Simulation summary

r²SCAN predicts that CeIrO6Sr2 (P21/c) has a density of states within about 0.4 eV of the Fermi level of 0.370 states/eV per atom, a spin polarisation near the Fermi level of -65.25 % and a largest spin moment on one atom of 0.662 μB.

GGA-PBEsol gives a (100)-oriented Mg4Sn3 surface (Immm) (6.5 Å thick film) a surface energy of 0.67 J/m2.